Q: What does PBE+D3(BJ) give for Ga8Te3Se3S2 (P3m1)?
A: The formation energy is -0.47 eV/atom.

Task: estimate the DFT-PBE result for K2AuInI6 (P4/mmm) (under 4 GPa).
Answer: change in volume -12.90 %

Task: estimate the DFT-PBEsol result for TaNbMoP3 (Amm2).
Answer: formation energy -0.95 eV/atom

Task: estimate the DFT-PBE result for Hf5CuSn3 (P63/mcm) (under 8 GPa).
Answer: density of states within about 0.4 eV of the Fermi level 0.661 states/eV per atom

Q: What does PW91 give for TaNbBi2 (Imm2)?
A: The shear modulus (Hill average) is 43.08 GPa, the Young's modulus (Hill average) is 114.7 GPa, the Poisson's ratio (Hill average) is 0.331, the longitudinal speed of sound in a polycrystal is 3.751 km/s, the transverse speed of sound in a polycrystal is 1.884 km/s and the elastic Debye temperature is 219.1 K.

Q: What does PBEsol+SOC give for ZnIn (P-6m2) (on the lattice of CdIn)?
A: The density of states within about 0.2 eV of the Fermi level is 0.488 states/eV per atom and the mean Fermi velocity is 11.58 10⁵ m/s.

Task: estimate the MACE-MPA-0 (machine-learned potential) result for t-ZrO2 (uniaxial strain ε = +1.2% along [001]).
Answer: energy relative to the unstrained cell 1.309 meV/atom and uniaxial stress, positive in tension 2.899 GPa

Q: What does DFT-r2SCAN give for Ga2InHf2N5 (R-3m) (remark: doubtful: it includes the strain energy of another functional's geometry)?
A: The formation energy is -0.87 eV/atom.

Task: estimate the DFT-PBE result for MgCdS2 (P3m1).
Answer: volume 24.6 Å³/atom

Q: What does PET-MAD-S 1.6 (machine-learned potential) give for Ti4C3N (Pm-3m) (-1.5% uniaxial strain along [001])?
A: The lowest optical phonon at the zone centre (negative if imaginary) is 248.0 cm⁻¹.

Q: What does PET-MAD-S 1.6 (machine-learned potential) give for Ba2ZrTiO6 (P4/mmm) (uniaxial strain ε = -2% along [110])?
A: The volume is 13.7 Å³/atom.

Task: estimate the PBE+U result for PbNi2TlF9 (C2/c).
Answer: theoretical gap between filled and empty bands at the mesh's k-points, which can be wider than the band gap (0 if under 0.1 eV) 1.68 eV